Calculated properties

the reaction MoCl* → Mo* + Cl* on Si-terminated Mo5Si3(110) | harmonic transition-state theory on RPBE//rev-vdW-DF2 | log10 k_fwd (s⁻¹) at 200 °C: -4.8 | log10 k_fwd (s⁻¹) at 300 °C: -1.8 | log10 k_fwd (s⁻¹) at 400 °C: 0.2 | log10(k_rev/s⁻¹) at 300 °C, per site at unit coverages: 5.8
H loss from adsorbed N₂H₄ to give NH₂NH* and H* on Mo(110) after preadsorption of 1.7 C5H5 per nm², simulation cell of 1.75 nm² in the surface plane | harmonic transition-state theory on RPBE//rev-vdW-DF2 | log10 k_fwd (s⁻¹) at 200 °C: 8.4 | log10 k_fwd (s⁻¹) at 300 °C: 9.2 | log10 k_fwd (s⁻¹) at 400 °C: 9.7 | log10(k_rev/s⁻¹) at 300 °C, per site at unit coverages: -1.0
Si(CH₃)₂(CHCH₂)* → Si(CH₃)₂* + CH₂CH* on Al-terminated θ-CuAl₂(001) | harmonic transition-state theory on RPBE//rev-vdW-DF2 | log10 k_fwd (s⁻¹) at 200 °C: 4.7 | log10 k_fwd (s⁻¹) at 300 °C: 6.2 | log10 k_fwd (s⁻¹) at 400 °C: 7.3 | log10(k_rev/s⁻¹) at 300 °C, per site at unit coverages: 2.4
Co–H bond cleavage CoH* → Co* + H* on the Co/Si-terminated (100) face of CoSi | harmonic transition-state theory on r2SCAN+rVV10//rev-vdW-DF2 (remark: the same calculation in rev-vdW-DF2 missed its lab check on barriers; the energy of spin polarization is rev-vdW-DF2's; the slab's lower magnetic state isn't used) | log10 k_fwd (s⁻¹) at 200 °C: 7.8 | log10 k_fwd (s⁻¹) at 300 °C: 8.8 | log10 k_fwd (s⁻¹) at 400 °C: 9.5
the reaction Al(CH3)3Br* → Al(CH3)2Br* + CH3* on Al-terminated Al3Ta(110) | harmonic transition-state theory on optB88-vdW//rev-vdW-DF2 (remark: the same calculation in rev-vdW-DF2 missed its lab check on barriers) | log10 k_fwd (s⁻¹) at 200 °C: 8.6 | log10 k_fwd (s⁻¹) at 300 °C: 9.3 | log10 k_fwd (s⁻¹) at 400 °C: 9.8 | log10(k_rev/s⁻¹) at 300 °C, per site at unit coverages: 5.3
dissociation step Al(CH₃CH(CH₂)CH₃)3F(ad) → Al(CH₃CH(CH₂)CH₃)3(ad) + F(ad) on the Al/Ir-terminated IrAl(110) slab | harmonic transition-state theory on optB88-vdW//rev-vdW-DF2 (remark: the same calculation in rev-vdW-DF2 missed its lab check on barriers; a bond is so stretched that an adsorbate may be little more than its pieces; the barrier may be far too high, as the path may not begin at the reactant's lowest pose) | log10 k_fwd (s⁻¹) at 200 °C: 1.2 | log10 k_fwd (s⁻¹) at 300 °C: 3.2 | log10 k_fwd (s⁻¹) at 400 °C: 4.6
the reaction Ti(N(CH3)2)(NH3)* → Ti(N(CH3)2)* + NH3* on N/Ti-terminated TiN(100) | harmonic transition-state theory on RPBE//rev-vdW-DF2 | log10 k_fwd (s⁻¹) at 200 °C: 7.3 | log10 k_fwd (s⁻¹) at 300 °C: 8.3 | log10 k_fwd (s⁻¹) at 400 °C: 9.0 | log10(k_rev/s⁻¹) at 300 °C, per site at unit coverages: 12.2
the reaction CNH* → CN* + H* on Sc/Si-terminated ScSi(010) (axes c < a < b) | harmonic transition-state theory on RPBE//rev-vdW-DF2 | log10 k_fwd (s⁻¹) at 200 °C: 5.4 | log10 k_fwd (s⁻¹) at 300 °C: 6.9 | log10 k_fwd (s⁻¹) at 400 °C: 7.9
elementary step CH₂C* + * → CHC* + H* on tetragonal WSi₂(112) with Si termination | harmonic transition-state theory on RPBE//rev-vdW-DF2 (remark: the surface itself rearranges) | log10 k_fwd (s⁻¹) at 200 °C: 2.6 | log10 k_fwd (s⁻¹) at 300 °C: 4.4 | log10 k_fwd (s⁻¹) at 400 °C: 5.7
the reaction CHCHCCHCHC* → CCHCHCCHC* + H* on Ru(10-11) | harmonic transition-state theory on rev-vdW-DF2 (remark: this method missed its lab check on barriers) | log10 k_fwd (s⁻¹) at 200 °C: 9.6 | log10 k_fwd (s⁻¹) at 300 °C: 10.3 | log10 k_fwd (s⁻¹) at 400 °C: 10.7 | log10(k_rev/s⁻¹) at 300 °C, per site at unit coverages: 4.9
reaction Ta(NH2)Cp(CO)* → Ta(NH2)(Cp)* + CO* on N-terminated ε-TaN(10-11) | harmonic transition-state theory on optB88-vdW//rev-vdW-DF2 (remark: the same calculation in rev-vdW-DF2 missed its lab check on barriers) | log10 k_fwd (s⁻¹) at 200 °C: -3.5 | log10 k_fwd (s⁻¹) at 300 °C: -0.5 | log10 k_fwd (s⁻¹) at 400 °C: 1.5 | log10(k_rev/s⁻¹) at 300 °C, per site at unit coverages: 5.9
reaction HfI* + H* → Hf* + HI* on Si-terminated HfSi(210) (axes b < c < a) | harmonic transition-state theory on optB88-vdW//rev-vdW-DF2 (remark: the same calculation in rev-vdW-DF2 missed its lab check on barriers; only an estimate, as no saddle converged) | log10 of the forward rate coefficient in s⁻¹ per surface site at 200 °C, for unit coverages of the reactants: -15.1 | log10 of the forward rate coefficient in s⁻¹ per surface site at 300 °C, for unit coverages of the reactants: -10.1 | log10 of the forward rate coefficient in s⁻¹ per surface site at 400 °C, for unit coverages of the reactants: -6.6 | log10(k_rev/s⁻¹) at 300 °C, per site at unit coverages: 9.4
SiCl₂OCH(CH₃)₂* → CH₃CH(CH₃)O* + SiCl₂* on the Si-terminated C49-TiSi₂(021) surface (a < c < b) | harmonic transition-state theory on RPBE//rev-vdW-DF2 | log10 k_fwd (s⁻¹) at 200 °C: 9.2 | log10 k_fwd (s⁻¹) at 300 °C: 10.0 | log10 k_fwd (s⁻¹) at 400 °C: 10.5 | log10(k_rev/s⁻¹) at 300 °C, per site at unit coverages: 6.0
CCN(ads) → C2(ads) + N(ads) on Si-terminated CoSi₂(111) | harmonic transition-state theory on optB88-vdW//rev-vdW-DF2 (remark: the same calculation in rev-vdW-DF2 missed its lab check on barriers; the surface itself rearranges) | log10 k_fwd (s⁻¹) at 200 °C: 0.3 | log10 k_fwd (s⁻¹) at 300 °C: 2.5 | log10 k_fwd (s⁻¹) at 400 °C: 4.0 | log10(k_rev/s⁻¹) at 300 °C, per site at unit coverages: 8.9
reaction Ru(dmbd)* → Ru(CH3C(CH2)C(CH2)CH2)* + H* on Al-terminated RuAl(100), dmbd: 2,3-dimethylbutadiene | harmonic transition-state theory on RPBE//rev-vdW-DF2 (remark: the barrier may be too low, as DFT didn't follow the whole path) | log10 k_fwd (s⁻¹) at 200 °C: 3.6 | log10 k_fwd (s⁻¹) at 300 °C: 5.2 | log10 k_fwd (s⁻¹) at 400 °C: 6.3 | log10(k_rev/s⁻¹) at 300 °C, per site at unit coverages: 9.2
surface step Ir(CH₂CHCHCH₂)* + O* → Ir* + CH₂CHCHCH₂O* on the Ir(211) surface | harmonic transition-state theory on RPBE//rev-vdW-DF2 (remark: the saddle is only one stage's, and another may be higher; a much lower path may exist; DFT didn't follow the whole path) | log10 of the forward rate coefficient in s⁻¹ per surface site at 200 °C, for unit coverages of the reactants: -20.3 | log10 of the forward rate coefficient in s⁻¹ per surface site at 300 °C, for unit coverages of the reactants: -14.6 | log10 of the forward rate coefficient in s⁻¹ per surface site at 400 °C, for unit coverages of the reactants: -10.6 | log10(k_rev/s⁻¹) at 300 °C, per site at unit coverages: -7.2
the reaction ZrCl* → Zr* + Cl* on Si-terminated ZrSi2(021) (axes c < a < b) | harmonic transition-state theory on r2SCAN+rVV10//rev-vdW-DF2 (remark: the same calculation in rev-vdW-DF2 missed its lab check on barriers) | log10 k_fwd (s⁻¹) at 200 °C: -3.7 | log10 k_fwd (s⁻¹) at 300 °C: -1.0 | log10 k_fwd (s⁻¹) at 400 °C: 1.0 | log10(k_rev/s⁻¹) at 300 °C, per site at unit coverages: 5.5
elementary step MoOBr₃* + * → MoBr₃* + O* on tetragonal MoSi₂(112) with Si termination | harmonic transition-state theory on optB88-vdW//rev-vdW-DF2 (remark: the same calculation in rev-vdW-DF2 missed its lab check on barriers; the saddle has no imaginary mode on a rigid slab; the saddle is mainly another motion than the bond's breaking; further bonds break past the saddle) | log10 k_fwd (s⁻¹) at 200 °C: 10.9 | log10 k_fwd (s⁻¹) at 300 °C: 11.2 | log10 k_fwd (s⁻¹) at 400 °C: 11.4 | log10(k_rev/s⁻¹) at 300 °C, per site at unit coverages: 4.5
CCCHCH(O)O* → CHCC* + HCOO* on W(110) | harmonic transition-state theory on rev-vdW-DF2 (remark: this method missed its lab check on barriers) | log10 k_fwd (s⁻¹) at 200 °C: 0.9 | log10 k_fwd (s⁻¹) at 300 °C: 3.2 | log10 k_fwd (s⁻¹) at 400 °C: 4.8 | log10(k_rev/s⁻¹) at 300 °C, per site at unit coverages: 3.2
the reaction CH3CH2CH3* → CH3CHCH3* + H* on Al-terminated Al3Ti(110) | harmonic transition-state theory on optB88-vdW//rev-vdW-DF2 (remark: the same calculation in rev-vdW-DF2 missed its lab check on barriers) | log10 k_fwd (s⁻¹) at 200 °C: -3.4 | log10 k_fwd (s⁻¹) at 300 °C: -0.7 | log10 k_fwd (s⁻¹) at 400 °C: 1.2 | log10(k_rev/s⁻¹) at 300 °C, per site at unit coverages: 4.3 | log₁₀ of the surface reaction probability per collision from the gas phase at 300 °C: -12.9
the reaction cyclo[CCH2CH2CHCHCHCH2CH]* + O* → cyclo[CCCH2CH2CHCHCHCH2]* + OH* on Rh(211) | harmonic transition-state theory on optB88-vdW//rev-vdW-DF2 (remark: the same calculation in rev-vdW-DF2 missed its lab check on barriers) | log10 of the forward rate coefficient in s⁻¹ per surface site at 200 °C, for unit coverages of the reactants: 4.0 | log10 of the forward rate coefficient in s⁻¹ per surface site at 300 °C, for unit coverages of the reactants: 5.6 | log10 of the forward rate coefficient in s⁻¹ per surface site at 400 °C, for unit coverages of the reactants: 6.7 | log10(k_rev/s⁻¹) at 300 °C, per site at unit coverages: -0.3
the reaction Cu(iPr-amd)* → Cu(CH3CH(CH3)NC(CH3)NC(CH3)CH3)* + H* on Cu(111), iPr-amd: N,N'-diisopropylacetamidinate | harmonic transition-state theory on optB88-vdW//rev-vdW-DF2 (remark: the same calculation in rev-vdW-DF2 missed its lab check on barriers) | log10 k_fwd (s⁻¹) at 200 °C: 6.4 | log10 k_fwd (s⁻¹) at 300 °C: 7.6 | log10 k_fwd (s⁻¹) at 400 °C: 8.5 | log10(k_rev/s⁻¹) at 300 °C, per site at unit coverages: 5.1 | log₁₀ of the surface reaction probability per collision from the gas phase at 300 °C: 0.0
Al(CH₃CH(CH₂)CH₃)2I* → Al(CH₃CH(CH₂)CH₃)2* + I* on the Al-terminated γ-TiAl(110) surface | harmonic transition-state theory on optB88-vdW//rev-vdW-DF2 (remark: the same calculation in rev-vdW-DF2 missed its lab check on barriers; only an estimate, as no saddle converged) | log10 k_fwd (s⁻¹) at 200 °C: 12.1 | log10 k_fwd (s⁻¹) at 300 °C: 12.2 | log10 k_fwd (s⁻¹) at 400 °C: 12.2 | log10(k_rev/s⁻¹) at 300 °C, per site at unit coverages: 11.2 | log₁₀ of the surface reaction probability per collision from the gas phase at 300 °C: 0.0
SiClI₂(ads) → SiI₂(ads) + Cl(ads) on Si-terminated TaSi₂(10-12) | harmonic transition-state theory on optB88-vdW//rev-vdW-DF2 (remark: the same calculation in rev-vdW-DF2 missed its lab check on barriers) | log10 k_fwd (s⁻¹) at 200 °C: 8.8 | log10 k_fwd (s⁻¹) at 300 °C: 9.5 | log10 k_fwd (s⁻¹) at 400 °C: 10.0 | log10(k_rev/s⁻¹) at 300 °C, per site at unit coverages: 8.6